{"compound": "YNiCu11", "space_group": "C2/m, No. 12", "method": "DFT (r2SCAN)", "elastic tensor component C11 [GPa]": 223, "elastic tensor component C12 [GPa]": 103, "elastic tensor component C13 [GPa]": 102, "elastic tensor component C22 [GPa]": 198, "elastic tensor component C23 [GPa]": 128, "elastic tensor component C33 [GPa]": 197}
{"compound": "La6Al2N", "space_group": "Fm-3m", "method": "DFT (r2SCAN)", "elastic tensor component C11 [GPa]": 60.8, "elastic tensor component C12 [GPa]": 32.5, "elastic tensor component C44 [GPa]": 27.5}
{"compound": "Ca4ScNb3N8", "space_group": "R-3m", "method": "DFT (r2SCAN)", "elastic tensor component C11 [GPa]": 398, "elastic tensor component C12 [GPa]": 94.1, "elastic tensor component C13 [GPa]": 91.1, "elastic tensor component C33 [GPa]": 389, "elastic tensor component C44 [GPa]": 138, "elastic tensor component C14 [GPa]": -12.0}
{"compound": "Bi2Fe2Al2O9", "space_group": "Pbam, No. 55", "method": "r2SCAN+U", "elastic tensor component C44 [GPa]": 67.7, "elastic tensor component C55 [GPa]": 50.4, "elastic tensor component C66 [GPa]": 84.2}